When AuTe2I (Pmma) (r2SCAN structure, axes b < c < a) is calculated with r2SCAN + Boltzmann transport with a constant mean free path (remark: this method missed its lab check; without dispersion, so weakly bound layers or chains may lie too far apart; its Fermi surface is small, so slight doping could change this greatly; so anisotropic that a polycrystal's value can lie far from the mean), the apparent carrier density from the size of the mean Hall coefficient at 295 K is 0.0415 ×10²² cm⁻³ and the Hall mobility at 295 K per nm of mean free path is 6.37 cm²/(V s).

We ran a collision-limit estimate on r2SCAN-D4//PBE0-D3(BJ) on the gas-phase reaction Al(OAc)3 → Al(OAc)2 + OAc (remark: not checked against measurements) and found that its log10 of an upper bound on the high-pressure rate constant in s⁻¹ (200 °C) is -39.6, its log10 of an upper bound on the high-pressure rate constant in s⁻¹ (300 °C) is -29.1 and its log10 of an upper bound on the high-pressure rate constant in s⁻¹ (400 °C) is -21.8.

When the etch step *AlF2 + HF(g) → *AlF2-F + H (on 1 O) (HF splitting its H-F bond; once the site has reacted with 2 HF) on pristine α-Al2O3(0001) (1.37 nm² surface cell) is calculated with r2SCAN+rVV10, the zero-point correction to the reaction energy (from the separated reactants to the product) is 0.09 eV.

When interstitial B at the Σ5 (210)[001] symmetric tilt grain boundary in CsCl-type RuAl (0.84 solute atoms per nm²) is calculated with LAK + Landauer transport (remark: the same calculation in r2SCAN missed its lab check on pure metals' clean boundaries; may not be converged), the specific resistance added to the clean boundary's is 0.11 fΩ m², the specific resistance is 2.06 fΩ m², the mean electron reflection probability is 73.3 % and the Landauer conductance per area is 0.3553 ×10¹⁵ S/m².